First-principles data

| Compound | Symmetry | Method | Result |
|---|---|---|---|
| Na2Li4Br3Cl3 | Cm, #8 | DFT-PBEsol | maximum longitudinal piezoelectric constant e33 0.64 C m⁻²; maximum electromechanical coupling coefficient k_t² 30.5 %; max. thickness-shear k² 56.5 %; largest thin-film transverse piezoelectric coefficient e31,f 0.89 C m⁻²; highest thin-film figure of merit for energy harvesting (e31,f²/ε) 10.4 GPa |
| LiY3SiSe6S | P63 | r2SCAN+rVV10 | maximum longitudinal piezoelectric constant e33 1.90 C m⁻²; piezoelectric charge coefficient d33 along the direction of its maximum 102.7 pC/N; g33,max 254.7 mV m/N; largest shear component of the piezoelectric tensor dij 114.6 pC/N; hydrostatic charge constant (dh) 13.8 pC/N; maximum electromechanical coupling coefficient k_t² 25.1 % |
| BaSmO(BO3) | P-6m2, #187 | DFT-PBEsol | maximum longitudinal piezoelectric constant e33 2.30 C m⁻²; piezoelectric charge coefficient d33 along the direction of its maximum 26.5 pC/N; g33,max 58.7 mV m/N; largest shear component of the piezoelectric tensor dij 53.0 pC/N; hydrostatic charge constant (dh) 0.0 pC/N; maximum electromechanical coupling coefficient k_t² 8.9 % |
| SnPO3F | Cc, #9 | DFT-PBEsol | maximum longitudinal piezoelectric constant e33 0.54 C m⁻²; hydrostatic charge constant (dh) 23.7 pC/N; maximum electromechanical coupling coefficient k_t² 16.6 %; max. thickness-shear k² 19.2 %; largest thin-film transverse piezoelectric coefficient e31,f 0.18 C m⁻²; highest thin-film figure of merit for energy harvesting (e31,f²/ε) 0.6 GPa |
| BaGeP2Se6 | P2_1, #4 | r2SCAN+rVV10 | maximum longitudinal piezoelectric constant e33 0.21 C m⁻²; piezoelectric charge coefficient d33 along the direction of its maximum 6.6 pC/N; g33,max 69.4 mV m/N; largest shear component of the piezoelectric tensor dij 12.4 pC/N; hydrostatic charge constant (dh) 6.4 pC/N; maximum electromechanical coupling coefficient k_t² 1.3 % |
| LaCuS2 (lanthanum copper sulfide) | P3m1, #156 | DFT-PBEsol | maximum longitudinal piezoelectric constant e33 0.16 C m⁻²; piezoelectric charge coefficient d33 along the direction of its maximum 4.2 pC/N; g33,max 29.9 mV m/N; largest shear component of the piezoelectric tensor dij 9.4 pC/N; hydrostatic charge constant (dh) 0.4 pC/N; maximum electromechanical coupling coefficient k_t² 0.2 % |
| KSbP2Se6 | P2_1, #4 | r2SCAN+rVV10 | maximum longitudinal piezoelectric constant e33 0.55 C m⁻²; piezoelectric charge coefficient d33 along the direction of its maximum 15.8 pC/N; g33,max 66.5 mV m/N; largest shear component of the piezoelectric tensor dij 60.4 pC/N; hydrostatic charge constant (dh) 9.2 pC/N; minimum principal strain per unit electric field along the polar axis -26.9 pC/N |
| Sr3Ga3Si2AsO14 | P321 | DFT-PBEsol | maximum longitudinal piezoelectric constant e33 0.46 C m⁻²; piezoelectric charge coefficient d33 along the direction of its maximum 5.7 pC/N; g33,max 54.0 mV m/N; largest shear component of the piezoelectric tensor dij 11.6 pC/N; hydrostatic charge constant (dh) 0.0 pC/N; maximum electromechanical coupling coefficient k_t² 1.3 % |